We ran HSE06 on interstitial P in 4H-SiC (P63mc) (4H polytype, charge +1) (remark: from a small supercell, whose images affect the defect strongly) and found that its d(P–Si) for the 2nd closest Si atom is 2.37 Å, its k_stretch(P–Si) for the 2nd closest Si atom to P is 6.3 eV/Å², its distance between P and its 3rd closest Si neighbor is 2.40 Å and its P–Si stretching force constant for the 3rd nearest Si atom is 5.6 eV/Å².